Computed values

RPBE at r²SCAN's lattice gives a pair made of a Hf-site vacancy and substitutional Si on the Hf site in polar orthorhombic hafnium(IV) oxide (Pca2_1) (charge -4, C1 symmetry, local vibrational mode: the highest of 3, mainly a stretch of O-Si) (remark: its lab check passed, but had no case like this) a harmonic frequency of 1041 cm-1.
r²SCAN+rVV10//rev-vdW-DF2 predicts that the reaction MoBr4(g) + 10/3 SiH3N(CH3)2(g) → MoSi2(s) + 4/3 SiHBr3(g) + 10/3 CH3NCH2(g) + 6 H2(g) (remark: this method missed its lab check, putting depositions too far uphill) has an electronic energy change of the reaction, ΔE of 1.63 eV, a Gibbs free energy change at 200 °C for gaseous reactants and products each at 1 bar of -2.59 eV, a Gibbs free energy change at 300 °C for gaseous reactants and products each at 1 bar of -3.32 eV and a Gibbs free energy change at 400 °C for gaseous reactants and products each at 1 bar of -4.05 eV.
PBE0-D3(BJ)/SMD//B3LYP-D4 gives the aqueous cleavage of the Ge-Si bond of Ge(SiH3)(OH)2-SiH3 (a cluster model of SiGe) by OH⁻ (2 further explicit waters, etchant at 1 mol/L, an alternative to the lowest path found, associative path) (remark: this method missed its lab check; ωB97M-V's barriers for Ge and SiGe are far above those from measured etch rates) a largest free energy barrier at 25 °C measured from the reactants or any preceding minimum of 64.5 kJ/mol.
r²SCAN+rVV10 predicts that the reaction O-AlCl2* + N2H4 → O-AlCl(NHNH2)* + HCl (co-reactant's ligand exchange; following O-H* + AlCl3 → O-AlCl2* + HCl; the grafted Al is bonded to one O and one OH of the surface) on (101) surface of α-cristobalite SiO2 with 4.9 Q³ silanols per nm² (slab area 1.63 nm² per cell) has a change in slab dipole per cell along the outward normal from before to after the step, once any volatile product has left of 0.40 e Å.
PBEsol ΔSCF on r²SCAN+rVV10 geometries predicts that an N atom (bonded to 2 C and Hf, and to Zr of the surface; one of 2 alike) of intact adsorbed HfCp(NMe2)3 on bare monoclinic ZrO2(-111) (coverage 0.75 per nm²) (remark: not checked against measurements) has a N 1s CLS referenced to N bonded to 2 C and Hf in free CpHf(NMe2)3, average of 3 like atoms of -0.10 eV.
optB88-vdW//rev-vdW-DF2 gives I-precovered (5.9 atoms/nm²), Si-terminated C54-TiSi2(111) with adsorbed SiHI2 (cell cross-section 1.36 nm^2) (remark: the same calculation in rev-vdW-DF2 missed its lab check on clean surfaces; the surface itself rearranges; the layer rearranges into a higher form than its reference, and a lower one may exist; the layer has a lower arrangement that the search missed) a ΔEf (vs. HI(g), SiH4(g), H2(g)) of -1.74 eV and a shift in adsorption energy vs. the clean surface (positive if weaker) of 0.75 eV.
r²SCAN+rVV10 predicts that the reaction Sc* + 3 F* + 2 NMe3(g) → Sc vacancy + ScF3(NMe3)2(g) at a top Sc atom (originally bonded to 5 F) on ScF3(100) (5-fold-coordinated site) (1.62 nm^2 surface supercell) (remark: not checked against measurements; includes a rearrangement of the surface; the vacancy's form may be peculiar to r2SCAN+rVV10) has a total reaction energy per atom removed of 2.43 eV.
PBEsol on HSE06 geometries predicts that a pair made of an In-site vacancy and substitutional N on the O site in monoclinic indium gallium zinc oxide (P2/m) (Ga and Zn ordered in rows, charge +1, spin 1/2, on the In site with 6 O at a mean 2.19 Å and the O site with 1 Ga and 3 In at a mean 2.15 Å, about C1 symmetry) has a total gallium spin population of 0.01 electrons, a total indium spin population of 0.03 electrons, a total nitrogen spin population of 0.65 electrons, a total oxygen spin population of 0.31 electrons and a total zinc spin population of 0.01 electrons.
transition-state theory on ωB97M-V//r²SCAN+rVV10 gives the ligand transfer F* + SiF3Cl → Cl* + SiF4, which hands Cl to a top Ga atom (originally bonded to 3 F and 2 O) on fluorinated β-Ga2O3(010) with 11.6 F/nm² (1.37 nm^2 surface supercell) (remark: r2SCAN+rVV10 missed its lab check on barriers; the barrier may be largely the molecule's release from another site; the surface is metastable, as it has a lower form) a log10 of the rate of passing over the activation barrier in s⁻¹ per available site, gas reactant at 1 Torr, 150 °C of 3.7, a log10 of the rate of passing over the activation barrier in s⁻¹ per available site, gas reactant at 1 Torr, 250 °C of 3.0, a log10 of the rate of passing over the activation barrier in s⁻¹ per available site, gas reactant at 1 Torr, 350 °C of 2.5, a base-10 logarithm of the forward rate constant in s⁻¹ at 150 °C, with the adsorbed state as the initial state of 7.0, a base-10 logarithm of the forward rate constant in s⁻¹ at 250 °C, with the adsorbed state as the initial state of 8.1 and a base-10 logarithm of the forward rate constant in s⁻¹ at 350 °C, with the adsorbed state as the initial state of 8.8.
r2SCAN gives the 102 O atoms in amorphous phase of In-Ga-Zn-O with 2:3:1 cation stoichiometry (undefected host, quenched structure no. 5) (remark: not checked against measurements; a learned potential made the glass) a site-averaged O 1s binding energy shift ΔEB without final-state effects for the 6 atoms with a first coordination shell of 3 In and 1 Ga, relative to the overall O average of 0.06 eV, a site-averaged O 1s binding energy shift ΔEB without final-state effects for the 3 atoms with a first coordination shell of 3 In and 1 Zn, relative to the overall O average of -0.14 eV, a mean initial-state O 1s BE shift of the 3 atoms with 4 In nearest neighbors (vs. the overall O mean) of 0.06 eV, a site-averaged O 1s binding energy shift ΔEB without final-state effects for the 19 atoms with a first coordination shell of 1 In and 2 Ga, relative to the overall O average of -0.05 eV, an average initial-state O 1s binding energy shift of the 8 atoms coordinated by 1 In, 2 Ga and 1 Zn relative to the overall O average of 0.11 eV and an average initial-state O 1s binding energy shift of the 7 atoms coordinated by 1 In, 1 Ga and 1 Zn relative to the overall O average of -0.45 eV.
rev-vdW-DF2 predicts that the formation of 2 O* from surface-bound O2 on the (211) facet of Ir with CH2CHCH2 already adsorbed at an areal density of 1.8 nm⁻² (cell cross-section 1.09 nm^2) (remark: this method missed its lab check on clean surfaces' barriers; no saddle was found on the path; the clean surface's value is doubtful) has a gas-referenced peak energy of the proposed pathway relative to that on the bare surface of -0.04 eV.
DD-PBE0 on HSE06 geometries predicts that substitutional Os on the In site in bixbyite diindium trioxide (Ia-3) (charge +1, spin 1, on the In site with 6 O at a mean 2.18 Å, about Ci symmetry, nucleus: O with 1 Os at 1.99 Å and 3 In at 2.22 to 2.29 Å, 1.99 Å from the atom with the most spin, mean of 2 alike) has an isotropic hyperfine parameter a for ¹⁷O of -1.99 MHz, an anisotropic part b of the ¹⁷O hyperfine interaction (A∥ = a_iso + 2b) of 4.20 MHz, a CQ(¹⁷O) of -2.86 MHz and an atomic spin population (Voronoi partitioning) of 0.104 electrons.
PW6B95-D3(BJ)//ωB97X-D3(BJ) gives an intermediate of the gas-phase ligand exchange Ir(hfac)(CO)2 + BH3 → IrH(CO)2 + BH2OC(CF3)(CHC(CF3)(O)) (singlet, with both the old and the new bonds; hfac: hexafluoroacetylacetonate) (remark: not checked against measurements) a H − H(separated reactants) at 298 K of -59.1 kJ/mol.
HSE06 predicts that P on Si's site next to Y on Hf's site in HfSiO4 (I41/amd) (charge +1, spin 1/2, about Cs symmetry, nucleus: Y with 8 O at 2.19 to 2.48 Å, part of the defect, 2.48 Å from the atom with the most spin) has an atomic spin population (Voronoi partitioning) of -0.005 electrons, a local s-channel spin population (PAW-sphere projection) of -0.001 electrons, a PAW-sphere p spin population of the atom of -0.002 electrons and a d-projected spin magnetization within the atom's PAW sphere of -0.006 electrons.
r2SCAN gives an In atom (bonded to 5 O and 1 H; to 6 O without the defect; 2.16 Å from the defect) at an O vacancy with one H 2.0 Å away (charge -1; as H on metal; the missing O was bonded to 3 In; the metals nearest to the vacant site are In at 1.7 Å, In at 1.7 Å, In at 2.2 Å, Ga at 3.6 Å and Ga at 3.6 Å) in amorphous In-Ga-Zn oxide (In:Ga:Zn = 3:1:2) (remark: not checked against measurements; a learned potential made the glass; metals trap two of the electrons, and in HSE06 such forms are almost never as stable as charge +1; without the cell's charged background, about 0.2 eV higher per unit of positive charge; with the core hole its sign may differ) an initial-state contribution to the In 1s binding energy shift from the average over In atoms in the defect-free film of 0.54 eV and an initial-state In 1s core-level binding energy shift relative to the same atom in the defect-free structure of 0.48 eV.
B3LYP-D4/C-PCM gives the third intermediate (INT3) in the H3PO4-assisted aqueous hydrolysis of the Si-N bond of Si(NH2)3-NH2, a silicon nitride cluster model (3 further explicit waters, etchant at 1 mol/L, associative path; at this point: adduct) a distance between the central Si and the leaving N of 1.707 Å and an angle between the newly formed bond and the leaving-group bond of 118 deg.